First-principles data

At the PBE0-D3(BJ)/SMD//B3LYP-D4 with no outer waters and a literature proton hydration energy level, the aqueous equilibrium [PO3(OH)]²⁻ ⇌ [PO4]³⁻ + H⁺ (remark: the same calculation in ωB97M-V/SMD missed its lab check; the method's mean absolute error on like measurements is 4.1 log units) shows an acid ionization constant (pK_a) at 25 °C of 24.2.
According to HSE06+rVV10 on r2SCAN+rVV10 geometries, one Co atom on free-standing monolayer 1H-WSe2 with O in place of one Se of the upper face (remark: not checked against measurements; assumes that the spin changes freely) has a crossing barrier from the upper face to the lower face, with the landed adatom as initial state of 2.04 eV, a ΔE‡ for upward passage through the sheet, relative to the landing site on the lower face of 1.69 eV and an energy barrier for passing through the monolayer from its lowest-energy site of 1.70 eV.
According to HSE06 (partly with r2SCAN force constants) + T-matrix and Boltzmann transport, Mg replacing Hf in baddeleyite-type HfO2 (defects of charge -2, no scattering by free electrons or holes, mean over crystal directions) (remark: the same calculation in r2SCAN missed its lab check on dopants that give free carriers; the defect's scattering is probably a little low; the host's anharmonic force constants fit less well than usual) has a lattice thermal conductivity (LTC) with 1 × 10^17 defects/cm^3 at T = 300 K of 13.1 W m-1 K-1, a 300 K lattice thermal conductivity at a defect density of 1E18 cm-3 of 13.0 W m-1 K-1, a phonon thermal conductivity at 300 K and a defect density of 1 × 10¹⁹ cm⁻³ of 12.8 W m-1 K-1, a phonon thermal conductivity at 300 K and a defect density of 1 × 10²⁰ cm⁻³ of 10.9 W m-1 K-1 and a lattice part of the thermal conductivity at 300 K with 1 × 10²¹ defects per cm³ of 6.04 W m-1 K-1.
According to r2SCAN+rVV10, the (111) surface of non-polar orthorhombic (Pbcn) ZrO2 (with water at a chemical potential of -1.5 eV from a free molecule's energy at 0 K, lowest termination found) (remark: this method missed its lab check; the Pbcn crystal isn't quite a minimum) has a surface energy of 1.35 J/m².
According to HSE, a substitutional nitrogen impurity (N_O) in amorphous In-Ga-Zn-O of composition In:Ga:Zn = 1:3:2 (per-site values, averaged) (remark: a learned potential made the glass; not checked against measurements, and a related check on crystals missed; the RPA puts such levels lower in energy) has a charge-state transition level (+/−) under the CBM of 1.20 eV.
According to rev-vdW-DF2, *CCHCHO → *CCHCO + *H over Ir(111) (remark: not checked against measurements) has a reaction energy with each species adsorbed separately of -0.08 eV.
At the r²SCAN level, H interstitial in amorphous InGaZnO4 (independent structural model 6 with 168 atoms) (remark: a learned potential made the glass; not checked against measurements; the RPA puts such levels lower in energy) shows a thermodynamic transition level (+1/-1) below E_C (most favorable site per charge state, only hydride configurations at q = -1) of -1.10 eV and an energy separation E_C − E_T for the +1/-1 transition between the lowest-energy sites of the two charge states of -1.01 eV.
At the r2SCAN-D4/SMD//B3LYP-D4 level, the aqueous cleavage of the Si-Si bond of Si(BH3⁻)(SiH3)(OH)-SiH3 (a cluster model of silicon with boron) by HF (1 M etchant, +3 explicit H2O, direct reaction, no adduct formed) (remark: this method missed its lab check) shows a Gibbs free energy of the reactant complex relative to the separated reactants at 25 °C of 14.7 kJ/mol, a Gibbs energy of the first transition state relative to the separated reactants (Si-F forms, Si-Si breaks and 2 H transfers, 25 °C) of 99.4 kJ/mol, a ΔG(separated reactants → intermediate) at 25 °C, with the bond cleaved and a new substituent on the central atom of 62.7 kJ/mol and a product-complex free energy at 25 °C, referenced to the free reactants of -82.8 kJ/mol.
At the ωB97X-D3(BJ) level, gaseous acnac⁻ (singlet, anion of: the neutral radical of the 4-methylamino-3-penten-2-onato ligand) shows a lowest CH3 Hirshfeld group charge of -0.06 e, a highest q_Hirshfeld among the CH3 groups of -0.03 e, a Hirshfeld charge q(N) of -0.32 e, a minimum Hirshfeld atomic charge among C atoms with no attached H of 0.00 e, a highest Hirshfeld (stockholder) charge on any C without a bound H of 0.03 e and a Hirshfeld group charge of CH of -0.20 e.
At the ωB97M-V//ωB97X-D3(BJ) level, the gas-phase dissociation InH2(OMe)⁻ → InH(OMe)⁻ + H (remark: not checked against measurements) shows a dissociation energy (T = 0 K) of 1.81 eV.
According to a collision-limit estimate on PBE0-D3(BJ) with Lindemann falloff, the gas-phase reaction CH3C(CH3)NCCH → CH3CNCCH + CH3 (remark: not checked against measurements) has a log10 of an upper bound on the rate constant in s⁻¹ at 300 °C, in 100 Pa of N2 of -16.0.
At the r2SCAN+rVV10//rev-vdW-DF2 level, the reaction SiClCH3* → CH3* + SiCl* on Si-terminated tetragonal WSi2(112) (remark: the same calculation in rev-vdW-DF2 missed its lab check; the surface itself rearranges; a much lower path may exist) shows a forward activation barrier from the adsorbed reactant of 1.26 eV.
At the rev-vdW-DF2 level, tetragonal Mo5Si3 (I4/mcm) shows a harmonic formation enthalpy at 298 K of -0.368 eV atom⁻¹.
According to RPBE//rev-vdW-DF2, the reaction Ru(cymene)(chd)* + O* → Ru(cymene)* + cyclo[CH(O)CH2CH2CHCHCH]* on Ru(0001) (chd: 1,3-cyclohexadiene, cymene: p-cymene) (remark: this method puts whole depositions too far uphill) has a reaction energy with each species adsorbed separately of -1.77 eV.
At the CCSD(T)//ωB97X-D3(BJ) level, the gas-phase ion-pair formation e⁻ + GaMe2(AsH3) → GaMe2⁻ + AsH3⁺ + e⁻ (remark: not checked against measurements) shows a reaction threshold energy from thermochemistry at 0 K of 8.85 eV.
At the HSE level, a Ge vacancy near the SiO2/Si0.75Ge0.25(001) interface (Si0.75Ge0.25 strained to Si) (in the Si0.75Ge0.25, 0.5 Å away from interface 1, site bonded to 1 germanium and 3 silicon atoms) (remark: one site in one model) shows a total spin magnetization in charge state -1 of 1 Bohr magnetons, a shortest Si···Si separation across the vacancy, charge state -1 of 2.50 Å and a largest Hirshfeld-projected spin on any one atom, an Si atom, charge state -1 of 0.23 Bohr magnetons.